HSE06 predicts that the (110) surface plane of UAs in Pm-3m (7.3 Å thick film) (remark: doubtful: it includes the strain energy of another functional's geometry) has a surface formation energy of 0.74 J/m². r²SCAN+rVV10 gives the (10-10) surface of NiPtBi2 in P-3m1 (11.1 Å film) a surface formation energy of 0.91 J/m². HISS predicts that the (0001) surface plane of Mg4NiCu2 in R-3m (14.0 Å thick film) (remark: doubtful: it includes the strain energy of another functional's geometry) has a surface formation energy of 0.82 J/m². r2SCAN predicts that the (11-20) surface plane of HfPd4Al3 in R-3m (4.4 Å thick film) has a surface formation energy of 1.41 J/m². PET-OMat-S (machine-learned potential) predicts that the (10-10) surface plane of MoNi5 in P-62m (3.8 Å thick film) has a surface formation energy of 2.48 J/m². HSE06 predicts that the (110) surface plane of Ta3Ag2 in I4/mmm (7.1 Å thick film) (remark: doubtful: it includes the strain energy of another functional's geometry) has a surface formation energy of 1.99 J/m². PBEsol gives the (001) surface plane of LaZr2Sn in Cmcm (6.6 Å thick film) a surface formation energy of 1.43 J/m². MACE-MPA-0 (machine-learned potential) predicts that the (110) surface plane of Sc4ZrPd5 in P4/mmm (9.1 Å thick film) has a surface formation energy of 1.08 J/m². SG4 predicts that the (11-20) surface plane of TaNbInC in P-6m2 (7.9 Å thick film) (remark: doubtful: it includes the strain energy of another functional's geometry) has a surface formation energy of 2.63 J/m². SevenNet-0 (machine-learned potential) predicts that the (11-20) surface plane of RbCaCO3F in P-6m2 (10.2 Å thick film) has a surface formation energy of 0.37 J/m². PET-OMAD-S (machine-learned potential) gives the (010) surface of Ti2HfMoC4 in C2/m (4.6 Å film) a surface formation energy of 3.55 J/m². PBEsol predicts that the (11-20) surface plane of RbLiSnCl6 in P312 (9.7 Å thick film) has a surface formation energy of 0.24 J/m².